Simulation summary

Formula, System, Theory, Remark, Zn 2p3/2 binding energy shift relative to the substrate peak [eV]
bare amorphous InGaZnO4, "surface Zn atom (bonded to 3 O, and to Cl of the adsorbate; 1.7 Å below the adsorbate-free surface's top heavy atom) beside reacted Si2Cl6 (split into Cl5Si2 (on O and Zn) and Cl (on Ga)), coverage 0.86 per nm²", HSE06 ΔSCF on r²SCAN+rVV10 geometries, "its lab check passed, but had no case like this; one small patch, and a learned potential made the glass; other products may be lower", 0.52
"fluorinated wurtzite ZnO(0001), with 5.6 bridging F per nm²", surface Zn atom (bonded to 3 O and 2 F; 1.1 Å below the surface's top heavy atom; one of 6 alike), HSE06 ΔSCF on r²SCAN+rVV10 geometries, "its lab check passed, but had no case like this; the slab has an unscreened polarization field; the slab's own field lowers the top's lines by roughly 0.2 eV against the substrate's", 0.58